## BiSbTe3 [P2/m], Er_{Bi}, ordered alloy
DD-RSH-CAM results
closest erbium–tellurium distance, charge state 0: 3.06 angstrom
distance of the Er atom from the lattice site, charge 0: 0.16 angstrom